Calculated properties

Task: estimate the GLLB-SC result for Ba3SSe2 (P-3m1).
Answer: m_e* 0.44 m_e

Q: What does MS2 give for AuCa2P (R3m)?
A: The m_e* is 0.45 m_e.

Task: estimate the GGA-PBEsol result for Sc3Na2RbSe6 (Cm) (remark: doubtful).
Answer: m_e* 0.77 m_e

Task: estimate the HSE result for lead scandium niobate (Pb2ScNbO6) (P4/mmm) (remark: doubtful).
Answer: m_e* 0.46 m_e

Q: What does HSE give for In4TlI2Br3 (Imm2) (remark: doubtful)?
A: The m_e* is 0.30 m_e.

Q: What does r2SCAN+D3(BJ)-ATM give for SnKS3 (P-1)?
A: The m_e* is 0.65 m_e.

Task: estimate the r²SCAN result for SnCaBaO4 (Cmcm).
Answer: m_e* 0.38 m_e

Task: estimate the LDA+U result for CuLuOTe (P4/nmm).
Answer: m_e* 0.93 m_e

Q: What does GGA-PBEsol give for ZrNa2Rb2S3Se (P1)?
A: The m_e* is 0.57 m_e.

Q: What does mBJ give for ZnGeN2 (R-3m)?
A: The m_e* is 0.37 m_e.

Task: estimate the GGA-PBEsol result for Al2AgO3Br (Cm).
Answer: m_e* 0.30 m_e

Q: What does r2SCAN+D3(BJ) give for Cd2MgS2Se (I-4m2)?
A: The m_e* is 0.18 m_e.